Crystal; Symmetry; Case; Theory; Remark; Ionization potential [eV]; experiment
MgZnSe2(11-20) slab; P3m1, no. 156; t_film = 8.3 Å; HSE06@PBE; -; 6.64; -
θ-aluminum oxide(100) slab; C2/m, no. 12; t_film = 5.8 Å; rev-vdW-DF2; -; 7.12; -
InGa3N4(010) slab; Cm, no. 8; t_film = 4.9 Å; HSE06@PBE; -; 6.27; -
GeO2; -; (001) film, about 11 Å thick, with Se for the outermost O; r²SCAN; -; 6.63; -
BiSbTe3; P2/m; sheet, 2 layers; LDA; -; 5.02; -
In2SeS; Pm; sheet, 1 layer; PBE+D3; -; 6.22; -
wurtzite copper(I) chloride(10-10) slab; -; t_film = 9.9 Å; r²SCAN; doubtful: the cells may differ in a second way, such as a distortion that only some of them made, so their differences needn't come from the stated change; 5.56; -
Hf3S5Se; Cm, no. 8; two-dimensional (2D) nanosheet, 1L; vdW-DF-cx; doubtful; 6.14; -
alpha-quartz SiO2; P3221; (0001) surface, 10.9 Å film; PBEsol; -; 8.37; SiO2 (amorphous): ionisation energy 9.4 eV
2H-silicon carbide(10-10) slab; P6_3mc, no. 186; H-terminated 13.4 Å slab; LDA; -; 4.89; -
epsilon-molybdenum(VI) oxide; -; two-dimensional (2D) nanosheet, 1L; rev-vdW-DF2; -; 8.68; MoO3 (Pnma): ionisation energy 9.5 eV
BP (boron phosphide); -; (110) surface slab, ~10 Å thick; LAK; -; 5.90; -
HfZrO4 (HZO); Pmmn, no. 59; (010) slab, t_film = 5.4 Å; PBE; -; 4.90; -
ZrTiO4 (zirconium titanate); P2_1, no. 4; (001) slab, t_film = 10.3 Å; PBE+U; -; 4.13; -
B2AlN3(100) slab; I-4m2, no. 119; t_film = 5.4 Å; PBE0@PBE; -; 7.18; -
BaNCSCl(010) slab; P2_1/m, no. 11; t_film = 6.9 Å; RPBE; -; 5.28; -
MnBi2Te4; R-3m, no. 166; two-dimensional (2D) nanosheet, thickness of 2 layers; HSE06; -; 5.10; -
NaLi2Sc3N3Cl3(010) slab; Cm, no. 8; t_film = 5.0 Å; PBEsol; -; 4.92; -
Pb4S3Te; C2/m; (100) surface, 21.3 Å film; HSE06@PBE; -; 5.42; -
CsTlClI(110) slab; P4mm, no. 99; t_film = 13.7 Å; PBEsol; -; 4.88; -
CuInPI(11-20) slab; R3m, no. 160; t_film = 14.5 Å; HSE06+D4; -; 5.47; -
ScInO3(11-20) slab; R3c, no. 161; t_film = 8.0 Å; LDA; -; 6.76; -
B2Te5; I4/m; (100) surface, 11.5 Å film; PBEsol; -; 5.01; -
fluorite CdF2; Fm-3m; (110) surface, 9.4 Å film; HSE06@PBE; -; 8.92; CdF2 (Fm-3m): ionisation energy 11.7 eV (photoemission threshold, Ar-sputtered and annealed surface, UPS)